Calculated properties

[r2SCAN+rVV10 on rev-vdW-DF2 geometries] bare α-Al2O3(0001), ordered monolayer of the sulfonic acid C12H26O3S (R-SO3H → RSO3* + H*, R = dodecyl, H* on a surface anion), 3.41 molecules per nm², 2 per cell (remark: this kind of calculation missed its lab check; such changes were mostly too negative): coating-induced vacuum level shift without band bending = -0.06 eV
[optB88-vdW on rev-vdW-DF2 geometries] bare Cu(111) substrate, ordered monolayer of the phosphonic acid C6H7O3P (R-PO(OH)2 → RPO3* + H2, R = phenyl), 5.21 molecules per square nanometre, with 2 in the computational cell (remark: this kind of calculation missed its lab check; such changes were mostly too negative; noisy by about 0.05 eV; includes a rearrangement of the surface; without spin, though the layer may be magnetic): Φ_coated − Φ_uncoated = -0.85 eV